Simulation summary

Q: What does DFT (PBEsol) give for CrMoN$_2$ (P$\bar{3}$m1)?
A: The average volume per atom is 8.8 A^3/atom.

Q: What does DFT (PBE) give for cubic LaAlO$_3$ (Pm$\bar{3}$m)?
A: The length of lattice vector a is 3.812 Å, the ρ is 6.410 g cm⁻³, the ⟨d$_{NN}$⟩ is 2.064 Å, the d$_{min}$(O–first shell) is 1.906 Å and the maximum distance from O to its first-shell neighbors is 1.906 Å.
Experiment gives LaAlO3 (Pm-3m) a = 3.81 Å (cubic, high-temperature phase, above 435 C). Experiment gives LaAlO3 (perovskite, R-3c) a density of 6.532 g/cm³ (from unit-cell volume).

Task: estimate the DFT (LDA) result for InBiS$_2$ (P$\bar{6}$m2).
Answer: mean density of states in a window of roughly ±0.2 eV centred on E$_F$ 0.230 states/eV per atom and ⟨v$_F$⟩ 3.969 10⁵ m/s

Q: What does DFT (PBEsol) give for TaRuAgCo (Pmmm)?
A: The average volume per atom is 14.1 A^3/atom.

Task: estimate the DFT (PBE) result for IrCuHg$_2$ (P4/mmm) (remark: doubtful).
Answer: lattice parameter c 7.088 Å

Task: estimate the DFT (PBEsol) result for SnHgZnTe$_3$ (Cm).
Answer: calculated E$_g$ 0.54 eV

Q: What does optB88-vdW give for ordered TiTa$_{0.5}$Nb$_{0.5}$Si$_4$ (Cm)?
A: The calculated E$_g$ is 0.00 eV.

Task: estimate the DFT (PBE) result for SrPbSn$_2$O$_6$ (Pmm2).
Answer: electron effective mass m* 0.23 m₀